[HSE06 on r2SCAN geometries] a-InGaZnO₄ model prepared by cooling at 270 K/ps, Ga atom (bonded to 4 O; 2.62 Å from the defect) at interstitial H (charge +1; as a hydroxyl; nearest metals Zn at 2.3 Å, In at 2.6 Å, Ga at 2.6 Å, Zn at 2.7 Å and In at 3.0 Å) (remark: such values missed their lab check; a learned potential made the glass): C_Q(⁷¹Ga) = 20.2 MHz
[r2SCAN + Landauer transport] interstitial C at the Σ23 (5 1̄4 3)/(5̄ 1̄3 6) asymmetric GB of bcc Mo, θ = 40.5°, site ranked 43 of 82 from the most stable by a learned potential, 0.66 solute atoms per nm² (remark: this method missed its lab check on pure metals' clean boundaries): ΔRA relative to the clean boundary = 0.029 fΩ m², ASR (area-specific resistance) = 0.956 fΩ m², average reflection probability R for electrons incident from the (5 1̄4 3) grain = 54.2 %, average reflection probability R for electrons incident from the (5̄ 1̄3 6) grain = 53.5 %, areal Landauer conductance = 0.5627 ×10¹⁵ S/m²
[PBEsol ΔSCF on r2SCAN+rVV10 geometries] Ru(0001), with a full layer of H in fcc hollows, C atom (bonded to 3 H and N; one of 8 alike) of intact adsorbed Zr(NMe2)4, coverage 0.99 per nm² (remark: its lab check passed, but had no case like this; partly dissociated, with a bond stretched by over 18%; a bond of the surface opens): binding energy of the C 1s photoemission line (zero at the Fermi level, calibrated using one measured line) = 285.24 eV
[HSE06 ΔSCF on r2SCAN+rVV10 geometries] α-cristobalite SiO2(101) with 4.9 single silanols per nm², N atom (in a molecule with no bond to the surface; bonded to 2 C and Si; accepting an H bond from O) of intact adsorbed SiMe3(NMe2), coverage 0.61 per nm² (remark: not checked against measurements): N 1s core-level shift relative to N bonded to 2 C and one Si in gas-phase SiMe3(NMe2) = 0.63 eV
[transition-state theory on RPBE//r2SCAN+rVV10] otherwise hydrogen-covered silicon (110) surface, reaction SiHCl3(g) → SiCl3* + H* (dissociative adsorption) at two bonded surface atoms (bare Si and bare Si), 1.25 nm² cell (remark: r2SCAN+rVV10 missed its lab check on barriers): log10 of the number of barrier crossings per second per free site from the gas at 1 Torr, 400 °C = -6.7, log10 of the number of barrier crossings per second per free site from the gas at 1 Torr, 600 °C = -4.9, log10 of the number of barrier crossings per second per free site from the gas at 1 Torr, 800 °C = -3.7, log10 of the number of barrier crossings per second per free site from the gas at 1 Torr, 1000 °C = -2.8
[HISS] monoclinic HfO2 (P21/c), interstitial Au, net spin 1 μB at charge +2 and 0 μB at charge +1 (remark: one charge is never the lowest (negative U); the host also self-traps holes; such values missed their lab check): vertical photoluminescence energy for hole capture at charge +1 = 0.76 eV, E_opt (vertical), hole photoionization to the valence band from charge +2 = 4.60 eV
[hybrid DFT (HSE06)] ordered Hf₀.₅Zr₀.₅O₂ (Pc, #7), fluorine–aluminum defect pair (F_{O}–Al_{Hf}), an ordered alloy, in its lowest form at each charge (remark: the supercell may bias an open shell's anisotropy; not checked against measurements): (0/-1) charge transition level above the VBM at -1.5% hydrostatic volume change = 5.484 eV, (0/-1) charge transition level above the VBM at +1.5% hydrostatic volume change = 5.382 eV, CTL (0/-1) referenced to the valence band edge, +2% in-plane biaxial strain on (001) = 5.360 eV, (0/-1) charge transition level above the VBM at -1% strain under uniaxial stress along [100] = 5.402 eV, (0/-1) charge transition level above the VBM at +1% strain under uniaxial stress along [100] = 5.453 eV